First-principles data

MACE-MPA-0 (machine-learned potential) predicts that ordered Ta$_{0.5}$Nb$_{0.5}$Ni$_3$ [No. 65] has an energy relative to the composition-weighted average of TaNi$_3$ and NbNi$_3$ in their I4/mmm forms of -3.675 meV per atom.